## Co4Ni3 (P63/m), (0001) surface, 4.0 Å film
HSEsol results
near-Fermi-level density of states (DOS, window half-width ≈ 0.2 eV): 0.154 states/eV per atom
near-EF spin polarization: 74.18 %
highest spin moment of any atom: 2.231 Bohr magnetons

## TiAlN(100) surface (I-4m2), slab thickness = 6.2 Å
GGA-PBEsol results
near-Fermi-level density of states (DOS, window half-width ≈ 0.2 eV): 0.459 states/eV per atom

## MnIr2Al3 (P4/mmm)
mBEEF results
near-Fermi-level density of states (DOS, window half-width ≈ 0.2 eV): 0.312 states/eV per atom
near-EF spin polarization: -20.63 %
highest spin moment of any atom: 2.957 Bohr magnetons

## BaYZn2Ge2, (11-20)-oriented film, thickness t ≈ 8 Å (ordered-cell indices), Li substitution at the outermost Zn sites
GGA-PBEsol results
near-Fermi-level density of states (DOS, window half-width ≈ 0.2 eV): 0.342 states/eV per atom

## Mg3PdIn(110) surface (C2/m), slab thickness = 8.3 Å
GGA-PBEsol results
remark: doubtful
near-Fermi-level density of states (DOS, window half-width ≈ 0.2 eV): 0.362 states/eV per atom

## IrCo2Ni(11-20) surface (P-6m2), slab thickness = 5.2 Å
HSE03 results
near-Fermi-level density of states (DOS, window half-width ≈ 0.2 eV): 0.369 states/eV per atom
near-EF spin polarization: -5.56 %
highest spin moment of any atom: 2.250 Bohr magnetons

## ZrAg4, (110)-oriented film, film thickness ~14 Å, {210}-oriented with respect to the parent cubic axes, Au in place of the outermost Ag
GGA-PBEsol results
near-Fermi-level density of states (DOS, window half-width ≈ 0.2 eV): 0.430 states/eV per atom

## KOsOBr4 (C2/m), 2D sheet, 2-layer stack
LDA results
remark: doubtful
near-Fermi-level density of states (DOS, window half-width ≈ 0.2 eV): 1.043 states/eV per atom
highest spin moment of any atom: 0.000 Bohr magnetons

## zeta-Fe2N-type CV2(110) surface, slab thickness = 3.5 Å
HSE results
near-Fermi-level density of states (DOS, window half-width ≈ 0.2 eV): 0.314 states/eV per atom

## ThCr2Si2-type BaRh2As2(101) surface, slab thickness = 7.7 Å
GGA-PBEsol results
near-Fermi-level density of states (DOS, window half-width ≈ 0.2 eV): 0.319 states/eV per atom

## Ba2Pt6GeAs (R-3m)
r²SCAN+SOC results
near-Fermi-level density of states (DOS, window half-width ≈ 0.2 eV): 0.408 states/eV per atom

## TiAuAl (I4mm)
OFR2 results
near-Fermi-level density of states (DOS, window half-width ≈ 0.2 eV): 0.526 states/eV per atom
mean carrier speed at the Fermi energy: 4.148 10⁵ m/s

## VRu3(0001) surface (P63/mmc), slab thickness = 4.2 Å
HSE results
near-Fermi-level density of states (DOS, window half-width ≈ 0.2 eV): 0.926 states/eV per atom

## BaZrIr (P4/nmm)
GGA-PBEsol results
near-Fermi-level density of states (DOS, window half-width ≈ 0.2 eV): 0.967 states/eV per atom
VRH shear modulus G: 18.28 GPa
Young's modulus E in the Hill approximation: 48.92 GPa
C11: 116.4 GPa
C12: 52.88 GPa
C13: 38.73 GPa

## Pd7CuP2(100) surface (I4/mmm), slab thickness = 7.8 Å
LDA results
near-Fermi-level density of states (DOS, window half-width ≈ 0.2 eV): 0.523 states/eV per atom

## WAlO4 (Cmmm), (010) surface, 10.0 Å film
LDA results
near-Fermi-level density of states (DOS, window half-width ≈ 0.2 eV): 0.374 states/eV per atom

## V4Cr (R-3m)
GGA-PBEsol results
near-Fermi-level density of states (DOS, window half-width ≈ 0.2 eV): 1.367 states/eV per atom
VRH shear modulus G: 39.63 GPa
Young's modulus E in the Hill approximation: 111.9 GPa
C11: 257.7 GPa
C12: 188.2 GPa
C13: 186.1 GPa

## Au2SnBi (Pmmn), (100) surface, 11.0 Å film
BLYP results
remark: doubtful
near-Fermi-level density of states (DOS, window half-width ≈ 0.2 eV): 0.425 states/eV per atom

## SrCoNiP2 (I-4m2)
GGA-PBEsol results
near-Fermi-level density of states (DOS, window half-width ≈ 0.2 eV): 0.831 states/eV per atom
near-EF spin polarization: -10.85 %
VRH shear modulus G: 41.53 GPa
Young's modulus E in the Hill approximation: 107.4 GPa
C11: 192.3 GPa
C12: 37.12 GPa

## CuIn4(001) surface (P4/nbm), slab thickness = 11.5 Å
SG4 results
near-Fermi-level density of states (DOS, window half-width ≈ 0.2 eV): 0.488 states/eV per atom

## CoNiGe(10-10) surface (P-62m), slab thickness = 11.4 Å
HSE results
near-Fermi-level density of states (DOS, window half-width ≈ 0.2 eV): 0.233 states/eV per atom
near-EF spin polarization: -10.73 %
highest spin moment of any atom: 1.847 Bohr magnetons

## Ti4SbN2S(11-20) surface (P-6m2), slab thickness = 6.4 Å
HSE results
near-Fermi-level density of states (DOS, window half-width ≈ 0.2 eV): 0.376 states/eV per atom

## TiPdNiAu, (100)-oriented film, approximately 8 Å thick, with Cu on the outermost Au sites
r²SCAN results
remark: doubtful: the cells may be in different spin or electronic states, so their differences needn't come from the stated change
near-Fermi-level density of states (DOS, window half-width ≈ 0.2 eV): 0.605 states/eV per atom

## Ti2Pt(100) surface (I4/mmm), slab thickness = 11.0 Å
rev-vdW-DF2 results
near-Fermi-level density of states (DOS, window half-width ≈ 0.2 eV): 0.937 states/eV per atom